Pb2SnS3 (I4/mmm) was studied in DFT-r2SCAN, where its calculated minimum direct energy gap equals 0.170 eV.

Within r2SCAN+rVV10, cubic AgZnN (F4̄3m, No. 216) is found to have an electronic DOS in a window of about ±0.2 eV centered on the Fermi energy of 0.163 states/eV per atom and an average electron speed at the Fermi level of 2.614 10⁵ m/s.